Task: estimate the HSE06 result for Cu_Ni in trigonal HfNi2As2 (P-3m1) (1-in-12 replacement).
Answer: N(E) within ~0.4 eV of EF 0.348 states/eV per atom

Q: What does r²SCAN give for rhombohedral Ta2RhC (R-3m)?
A: The N(E) within ~0.4 eV of EF is 0.504 states/eV per atom.

Q: What does vdW-DF2 give for V_Sr^0 in orthorhombic SrCo2Ga3 (Cmcm) (calculated in a cell of 24 atoms)?
A: The N(E) within ~0.4 eV of EF is 0.700 states/eV per atom.

Q: What does LDA give for a neutral O interstitial in CaLa2SbN (P4/mmm) (30-atom cell)?
A: The N(E) within ~0.4 eV of EF is 0.589 states/eV per atom.

Task: estimate the SOGGA11 result for orthorhombic MnFePd3Ni3 (Pmmm).
Answer: N(E) within ~0.4 eV of EF 0.848 states/eV per atom, spin polarisation in the vicinity of the Fermi level -22.68 % and maximum atom-resolved spin moment 3.575 Bohr magnetons

Task: estimate the r2SCAN+rVV10 result for alpha-tungsten.
Answer: N(E) within ~0.4 eV of EF 0.473 states/eV per atom

Task: estimate the LDA result for a neutral C vacancy (site 1 of 5) in TiMo2Si2C5 (P3m1) (40-atom cell).
Answer: N(E) within ~0.4 eV of EF 0.523 states/eV per atom

Task: estimate the LDA result for orthorhombic MoPt2Si3 (Pmc21).
Answer: N(E) within ~0.4 eV of EF 0.224 states/eV per atom

Task: estimate the TM result for Hf_Ti in cubic TiTaCr4 (F-43m) (1-in-4 replacement).
Answer: N(E) within ~0.4 eV of EF 0.722 states/eV per atom

Task: estimate the r2SCAN+SOC result for monoclinic Ba6Ga2O (P21/c).
Answer: N(E) within ~0.4 eV of EF 0.875 states/eV per atom

Task: estimate the HSE06 result for monoclinic W2N3 (ditungsten trinitride) (Cm) (remark: doubtful: the average over energy may be far from the value at the Fermi level itself, and can even change the other way).
Answer: N(E) within ~0.4 eV of EF 0.044 states/eV per atom

Task: estimate the HSE06 result for Nb_Mo^0 (8-fold site) in tetragonal Nb5Mo4Al (P4/mmm) (calculated in a cell of 40 atoms).
Answer: N(E) within ~0.4 eV of EF 0.512 states/eV per atom